Relaxed structures from a DFT study of HCO adsorbed on Ir(100)

They can include metastable forms and reference structures, such as a clean host or a free molecule. Learned potentials proposed many of the starting structures, and made any amorphous part.

A slab (CHIr80O), relaxed in rev-vdW-DF2 with the first 48 atoms held:
83
Lattice="10.9144 0 0 0 10.9144 0 0 0 22.5" pbc="T T F"
Ir 0 0 6
Ir 2.729 0 6
Ir 5.457 0 6
Ir 8.186 0 6
Ir 0 2.729 6
Ir 2.729 2.729 6
Ir 5.457 2.729 6
Ir 8.186 2.729 6
Ir 0 5.457 6
Ir 2.729 5.457 6
Ir 5.457 5.457 6
Ir 8.186 5.457 6
Ir 0 8.186 6
Ir 2.729 8.186 6
Ir 5.457 8.186 6
Ir 8.186 8.186 6
Ir 1.364 1.364 7.929
Ir 4.093 1.364 7.929
Ir 6.822 1.364 7.929
Ir 9.55 1.364 7.929
Ir 1.364 4.093 7.929
Ir 4.093 4.093 7.929
Ir 6.822 4.093 7.929
Ir 9.55 4.093 7.929
Ir 1.364 6.822 7.929
Ir 4.093 6.822 7.929
Ir 6.822 6.822 7.929
Ir 9.55 6.822 7.929
Ir 1.364 9.55 7.929
Ir 4.093 9.55 7.929
Ir 6.822 9.55 7.929
Ir 9.55 9.55 7.929
Ir 0 0 9.859
Ir 2.729 0 9.859
Ir 5.457 0 9.859
Ir 8.186 0 9.859
Ir 0 2.729 9.859
Ir 2.729 2.729 9.859
Ir 5.457 2.729 9.859
Ir 8.186 2.729 9.859
Ir 0 5.457 9.859
Ir 2.729 5.457 9.859
Ir 5.457 5.457 9.859
Ir 8.186 5.457 9.859
Ir 0 8.186 9.859
Ir 2.729 8.186 9.859
Ir 5.457 8.186 9.859
Ir 8.186 8.186 9.859
Ir 1.363 1.358 11.815
Ir 4.093 1.377 11.812
Ir 6.823 1.358 11.815
Ir 9.55 1.357 11.821
Ir 1.378 4.078 11.834
Ir 4.093 4.104 11.823
Ir 6.808 4.078 11.834
Ir 9.55 4.094 11.813
Ir 1.363 6.818 11.812
Ir 4.093 6.83 11.818
Ir 6.823 6.819 11.812
Ir 9.55 6.821 11.817
Ir 1.355 9.54 11.807
Ir 6.83 9.54 11.807
Ir 4.093 9.557 11.827
Ir 9.55 9.553 11.824
Ir 8.201 2.727 13.636
Ir 10.899 2.727 13.636
Ir 0 5.46 13.638
Ir 2.725 5.474 13.638
Ir 5.46 5.474 13.638
Ir 8.186 5.46 13.638
Ir 0.003 8.184 13.636
Ir 2.724 8.186 13.638
Ir 5.462 8.186 13.638
Ir 8.183 8.184 13.636
Ir 0.011 10.906 13.639
Ir 8.175 10.906 13.64
Ir 2.746 0.016 13.712
Ir 5.44 0.016 13.712
Ir 2.664 2.749 13.695
Ir 5.521 2.749 13.695
C 4.094 0.761 15.102
O 4.093 2.158 15.177
H 4.097 0.322 16.114

A slab (CHIr80O), relaxed in rev-vdW-DF2 with the first 48 atoms held:
83
Lattice="10.9144 0 0 0 10.9144 0 0 0 22.5" pbc="T T F"
Ir 0 0 6
Ir 2.729 0 6
Ir 5.457 0 6
Ir 8.186 0 6
Ir 0 2.729 6
Ir 2.729 2.729 6
Ir 5.457 2.729 6
Ir 8.186 2.729 6
Ir 0 5.457 6
Ir 2.729 5.457 6
Ir 5.457 5.457 6
Ir 8.186 5.457 6
Ir 0 8.186 6
Ir 2.729 8.186 6
Ir 5.457 8.186 6
Ir 8.186 8.186 6
Ir 1.364 1.364 7.929
Ir 4.093 1.364 7.929
Ir 6.822 1.364 7.929
Ir 9.55 1.364 7.929
Ir 1.364 4.093 7.929
Ir 4.093 4.093 7.929
Ir 6.822 4.093 7.929
Ir 9.55 4.093 7.929
Ir 1.364 6.822 7.929
Ir 4.093 6.822 7.929
Ir 6.822 6.822 7.929
Ir 9.55 6.822 7.929
Ir 1.364 9.55 7.929
Ir 4.093 9.55 7.929
Ir 6.822 9.55 7.929
Ir 9.55 9.55 7.929
Ir 0 0 9.859
Ir 2.729 0 9.859
Ir 5.457 0 9.859
Ir 8.186 0 9.859
Ir 0 2.729 9.859
Ir 2.729 2.729 9.859
Ir 5.457 2.729 9.859
Ir 8.186 2.729 9.859
Ir 0 5.457 9.859
Ir 2.729 5.457 9.859
Ir 5.457 5.457 9.859
Ir 8.186 5.457 9.859
Ir 0 8.186 9.859
Ir 2.729 8.186 9.859
Ir 5.457 8.186 9.859
Ir 8.186 8.186 9.859
Ir 1.365 1.367 11.817
Ir 4.092 1.367 11.817
Ir 6.822 1.365 11.815
Ir 9.55 1.364 11.815
Ir 1.363 4.093 11.817
Ir 4.095 4.092 11.816
Ir 6.821 4.093 11.819
Ir 9.551 4.093 11.819
Ir 1.363 6.821 11.816
Ir 4.095 6.821 11.816
Ir 6.821 6.821 11.836
Ir 9.551 6.821 11.836
Ir 6.833 9.536 11.833
Ir 9.539 9.535 11.834
Ir 1.362 9.556 11.809
Ir 4.094 9.556 11.809
Ir 0 0.003 13.638
Ir 2.729 -0.001 13.636
Ir 5.457 0.003 13.638
Ir 8.186 0.023 13.641
Ir 0 2.727 13.638
Ir 2.729 2.731 13.638
Ir 5.457 2.727 13.638
Ir 8.186 2.727 13.639
Ir 0.013 5.455 13.641
Ir 2.729 5.456 13.636
Ir 5.444 5.456 13.641
Ir 0.024 8.193 13.634
Ir 2.729 8.188 13.633
Ir 5.433 8.194 13.634
Ir 8.186 5.448 13.741
Ir 8.186 8.243 13.727
C 8.176 6.201 15.545
O 8.175 7.453 15.71
H 8.172 5.584 16.467
